{"formula": "SnGeS4", "sg": "I41/a", "case": "sheet, 2 layers", "xc": "rev-vdW-DF2", "electron effective mass [m0]": 0.25}
{"formula": "titanium dioxide", "sg": "Pnma", "case": "(0 0 1) face, 9.0-Å-thick slab", "xc": "SCAN", "remark": "doubtful: it includes the strain energy of another functional's geometry", "surface energy γ [J/m2]": 0.9, "observed": "TiO2 (rutile, P42/mnm): mean surface energy 2.2 J/m² (surface enthalpy)"}
{"formula": "WMo3S8", "sg": "P1", "case": "Sc substituting for Mo (site 2 of 3), 1 in 12", "xc": "HSE", "remark": "doubtful", "total magnetization of the cell [μB]": 0.500, "maximum spin magnetic moment on a single atom [μB]": 0.127}
{"formula": "B3As2Sb", "sg": "P3m1", "xc": "r²SCAN", "calculated electronic band gap [eV]": 0.9}
{"formula": "tungsten mononitride", "sg": "P6_3/mmc", "case": "substitutional tin impurity at the tungsten site (Sn_W) (site 1 of 2), on 1 of 16 sublattice sites", "xc": "r²SCAN+rVV10", "remark": "doubtful: it includes the strain energy of another functional's geometry", "substitution energy E_sub [eV]": 3.9}
{"formula": "PbSiCTe", "case": "neutral Pb vacancy in a sheet, 36-atom cell", "xc": "HSE", "remark": "doubtful: the step to a band edge, which was taken from another method's bands, may not hold here", "calculated widest gap in the density of states around EF [eV]": 1.196, "calculated energy gap between occupied and unoccupied states [eV]": 1.196}
{"formula": "TiSiC2", "sg": "P6_3mc", "case": "(10-10) face, 14.0-Å-thick slab", "xc": "PET-OMAD-S (machine-learned potential)", "surface energy γ [J/m2]": 2.0}
{"formula": "NiCu2", "sg": "Immm", "xc": "GGA-PBEsol", "volume per atom [Å^3/atom]": 11}
{"formula": "TaW2", "sg": "Fmmm", "case": "neutral tungsten vacancy defect (Vac_W), -1.2% biaxial strain in the (001) plane (cubic {110}), 36-atom supercell, Ta-rich conditions", "xc": "GGA-PBE", "formation enthalpy [eV]": 4.0}
{"formula": "Al5Ga3PAs7", "sg": "Cm", "xc": "GFN1-xTB (tight binding)", "volume per atom [Å^3/atom]": 22}
{"formula": "ScTaMo4", "sg": "F-43m", "case": "substitutional hafnium impurity at the scandium site (Hf_Sc), on 1 of 4 sublattice sites", "xc": "PET-OMAD-S (machine-learned potential)", "substitution energy E_sub [eV]": -0.3}
{"formula": "TcNi", "sg": "P4/mmm", "xc": "MACE-MPA-0 (machine-learned potential)", "volume per atom [Å^3/atom]": 13}